First-principles data

According to PET-OMat-S (machine-learned potential), CoAl₃ (P4/mmm, no. 123) (+2.4% biaxial strain in the (001) plane, other dimensions held) has an energy difference ΔE with respect to the unstrained lattice of 15.08 meV atom⁻¹ and an average in-plane stress (σxx + σyy)/2 (tensile > 0) of 6.450 GPa.